Simulation summary

Within DFT-r2SCAN, hydrogen interstitial at the Σ5 (310)[001] symmetric tilt GB in IrAl (CsCl structure type) (1 solute atom per 0.85 nm²) (remark: not checked against measurements; on the faces it's nearly two separate defects) is found to have a Rice-Wang change in work of separation per solute atom, solute at its most stable site on either fracture surface (negative if embrittling) of -1.05 eV and a change in work of separation per unit area (solute at its most stable site on either fracture surface) of -0.20 J m-2. Cu replacing Ni at the (111) twin boundary in NiSi with the MnP structure (1 solute atom per 1.14 nm²) was studied in RPBE (remark: not checked against measurements; the cut leaves faces that lie above the crystal's plain ones), where its Rice-Wang change in work of separation per solute atom, solute left in its as-cleaved position (negative if embrittling) equals -0.12 eV.